Computed values

At the PBEsol level, delafossite CuTaN2 [R-3m] (-2.4% biaxial strain in the (0001) plane) shows a strain energy of 19.80 meV per atom and a mean in-plane stress (negative in compression) of -10.49 GPa.

According to LDA, InGaAlP3 [C222] (remark: doubtful: it includes the strain energy of another functional's geometry) has an energy relative to the ordered Imm2 structure of 0.561 meV per atom.

According to PBE+D3(BJ), K3Cl2Br [I4/mmm] (+3% uniaxial strain along [110]) (remark: without LO-TO splitting) has a top zone-centre optical mode of 155 cm-1.

At the EAM (force field) level, CoPt3Ni2 [C2/m] ((001) in-plane biaxial strain of -0.75%) shows a strain energy of 1.022 meV per atom and a mean in-plane stress (negative in compression) of -1.731 GPa.

According to rSCAN, Cu7In3 [C2] (ε_[010] = +2%, uniaxial) has a mean density of states in a window of roughly ±0.2 eV centred on E_F of 0.260 states/eV per atom.

At the PBEsol level, NaLaTi2O6 [I-42m] (at 4 GPa) (remark: doubtful) shows a reciprocal of the direction-averaged inverse hole effective mass of 1.989 m0.

As measured, SiC (3C, F-43m) at ambient pressure has a band gap of 2.2 eV (298 K). According to PBE0@PBE, 3C-SiC [F-43m] (at 7.5 GPa) has a calculated bandgap energy of 2.88 eV.

According to SevenNet-0 (machine-learned potential), Pt2BeGe [Fm-3m] (remark: without LO-TO splitting) has a top zone-centre optical mode of 104 cm-1.